DFT results

| Formula | Space group | System | Method | Remark | Result |
|---|---|---|---|---|---|
| Nb8Au | No. 139 | (110) face, 20.5 Å thick film | MACE-MPA-0 (machine-learned potential) | - | surface energy σ 2.30 J m-2 |
| SrCa3Sn2O8 | Amm2 | - | r2SCAN | doubtful | hole effective mass (harmonic mean over directions) 1.326 m0 |
| BaIr4Si4 | No. 87 | - | SevenNet-l3i5 (machine-learned potential) | - | Hill-averaged shear modulus G_H 44.70 GPa; isotropic Young's modulus in the Voigt–Reuss–Hill (VRH) scheme 121.8 GPa; second-order elastic constant C11 190.7 GPa; second-order elastic constant C12 140.7 GPa; second-order elastic constant C13 116.0 GPa; second-order elastic constant C33 201.3 GPa |
| CoPdSb2 | No. 164 | (10-10) face, 17.1 Å thick film | HISS | - | work function φ 4.81 eV |
| B2 TmCd | - | - | HSE06 | - | total magnetic moment per atom 0.81 μ_B/atom |
| ZnGa2SSe3 | No. 1 | neutral vacancy on the Se sublattice (V_Se) (site 2 of 3), simulation box of 35 atoms | r2SCAN | - | computed widest band gap in the vicinity of the Fermi level 2.033 eV; computed energy gap between occupied and unoccupied states 2.033 eV |
| InSbSe2 | No. 166 | (11-20) face, 18.7 Å thick film | HSE06 | - | work function φ 4.12 eV |
| YLuO3 | R3c | - | PBEsol | - | second-order elastic constant C33 188.8 GPa; second-order elastic constant C44 70.41 GPa; Poisson's ratio (Voigt–Reuss–Hill average) 0.305; longitudinal sound velocity v_l (polycrystalline) 5.719 km s⁻¹; transverse wave speed c_T in a polycrystalline solid 3.030 km s⁻¹; Debye characteristic temperature from elastic data 420.1 K |
| Bi2Te3-type indium sesquitelluride | - | Se incorporated on the In sublattice (Se_In), site fraction 1/14 | MACE-MPA-0 (machine-learned potential) | doubtful: it includes the strain energy of another functional's geometry | substitutional energy 0.95 eV |
| D019 WCo3 | - | Si incorporated on the Co sublattice (Si_Co), site fraction 1/18 | r2SCAN | - | substitutional energy -0.59 eV |
| famatinite Cu3SbS4 | I-42m | Au substituting for Sb, 1 in 4 | r2SCAN | - | unit-cell parameter a 5.361 Å; lattice parameter c 10.64 Å; average of the 4 shortest interatomic distances from the doping site 2.407 Å; ΔV/V (per-atom volumes) -1.266 % |
| SrSiV2O8 | No. 147 | (10-10) face, 9.2 Å thick film | HISS | - | computed lowest direct bandgap 5.400 eV |